Crystal & System & Theory & Remark & Minimum log10 ratio of the uptake rate on W(110) to that on Si$_3$N$_4$ at 150 °C & Upper limit of log10 of the uptake rate on W(110) over that on Si$_3$N$_4$ at 150 °C \\
\hline
bare W(110) versus amorphous Si3N4 with 4.3 NH2 and 4.3 NH per nm² & initial uptake of Hf(NO3)4 after the inhibitor bis(dimethylamino)dimethylsilane (100 Pa; a layer with a one-molecule gap in each cell wherever it stays), precursor at 10 Pa & transition-state theory on rev-vdW-DF2//r2SCAN+rVV10 (no better than guessing on published processes) & this method missed its lab check on sticking probabilities; first steps on ideal surfaces, not a film's selectivity; one patch of a glass that a learned potential made; the limits are for a further step that takes 1 s or no time; the slab has a lower form; this approach missed its lab check on selectivity; uptake on Si3N4 may be too high; uptake on W(110) may be too high & 0.0 & 1.6 \\